According to HSE06 ΔSCF on r2SCAN+rVV10 geometries, an N atom (in C8H21N3Ta; bonded to 2 C and Ta) of the adsorbed product of the step N-Ta(NtBu)(NEt2)2* + NH3 → N-Ta(NtBu)(NH2)(NEt2)* + HNEt2 (earlier: Ta(NtBu)(NEt2)3 binds at N-H and loses NEt2 as HNEt2) on β-Si$_3$N$_4$ (0001) facet functionalized with NH$_2$ at 6.0/nm² and NH at 6.0/nm² (θ = 0.67 nm⁻²) (remark: its lab check passed, but had no case like this; the product may have lower forms) has a N 1s core-level binding energy (CLBE, from the surface's pre-adsorption vacuum level, aligned to one measured peak) of 402.21 eV and a N 1s relative binding energy (substrate line set to zero) of 1.77 eV.